Computed values

Crystal	System	Theory	Remark	Interatomic distance between bonded Cl atoms [Å]	Bond length between adsorbate Cl and surface N [Å]	Bond length between adsorbate Cl and surface Hf [Å]	Height above the topmost non-hydrogen atom of the adsorbate-free surface [Å]
amino-functionalized (001) facet of monoclinic-phase HfO2, carrying 3.8 NH2 bridges and 3.8 OH bridges per nm²	Cl atom (bonded to Cl, and to N and Hf of the surface) of intact adsorbed Cl2, at a coverage of 0.95/nm²	r2SCAN+rVV10	the surface is metastable, as it has a lower form; at best metastable, as a reacted form is lower; a bond of the surface opens	2.32	2.09	2.70	1.4